Calculated properties

monoclinic BaN3Cl(010) slab (space group P21/m), d_slab = 6.7 Å
functional: HISS
remark: doubtful: it includes the strain energy of another functional's geometry
specific surface energy: 0.3 J m⁻²

trigonal Zn2Hg2SeTe3(11-20) slab (space group P3m1), d_slab = 8.7 Å
functional: WC
remark: doubtful: it includes the strain energy of another functional's geometry
specific surface energy: 0.2 J m⁻²

tetragonal ZnLa2Ca(110) slab (space group P4mm), d_slab = 12.9 Å
functional: HSE06
remark: doubtful: it includes the strain energy of another functional's geometry
specific surface energy: 0.7 J m⁻²

tetragonal CdCoMnSi(110) slab (space group P4mm), d_slab = 7.8 Å
functional: r2SCAN+rVV10
remark: doubtful: it includes the strain energy of another functional's geometry
specific surface energy: 1.6 J m⁻²

tetragonal Al2Ga3As5(100) slab (space group I-4m2), d_slab = 8.0 Å
functional: SevenNet-l3i5 (machine-learned potential)
specific surface energy: 0.6 J m⁻²

hexagonal Nb3ZrN4(11-20) slab (space group P-6m2), d_slab = 7.5 Å
functional: SevenNet-0 (machine-learned potential)
specific surface energy: 1.7 J m⁻²

tetragonal Al2Ir3Mo(110) slab (space group P4/mmm), d_slab = 12.2 Å
functional: r2SCAN
specific surface energy: 2.7 J m⁻²

rhombohedral Al4GaN2As3(11-20) slab (space group R3m), d_slab = 5.5 Å
functional: HISS
remark: doubtful: it includes the strain energy of another functional's geometry
specific surface energy: 0.5 J m⁻²

tetragonal AlRu2Ta3(110) slab (space group P4/mmm), d_slab = 8.4 Å
functional: vdW-DF-C09
remark: doubtful: it includes the strain energy of another functional's geometry
specific surface energy: 2.6 J m⁻²

CsK2CdF5 (space group Immm), (100) surface, 8.7 Å film
functional: PBEsol
specific surface energy: 0.3 J m⁻²

monoclinic HgCsFCl2(010) slab (space group P21/m), d_slab = 6.7 Å
functional: r2SCAN
remark: doubtful: the cells may differ in a second way, such as a distortion that only some of them made, so their differences needn't come from the stated change
specific surface energy: 0.2 J m⁻²

orthorhombic BaAsF(110) slab (space group Cmcm), d_slab = 8.5 Å
functional: r2SCAN+D3(BJ)
remark: doubtful: it includes the strain energy of another functional's geometry
specific surface energy: 0.8 J m⁻²

hexagonal Hf4SbAs2P(11-20) slab (space group P-6m2), d_slab = 9.4 Å
functional: HSE06
remark: doubtful: it includes the strain energy of another functional's geometry
specific surface energy: 1.5 J m⁻²

hexagonal V4GeSiN2(11-20) slab (space group P-6m2), d_slab = 7.3 Å
functional: PET-OMat-S (machine-learned potential)
specific surface energy: 1.9 J m⁻²

tetragonal Zn5Zr2Sc(100) slab (space group I4/mmm), d_slab = 11.1 Å
functional: r2SCAN
specific surface energy: 1.6 J m⁻²

Sr3In4Ge2 (space group C2/m), (110) surface, 17.2 Å film
functional: SG4
remark: doubtful: it includes the strain energy of another functional's geometry
specific surface energy: 0.7 J m⁻²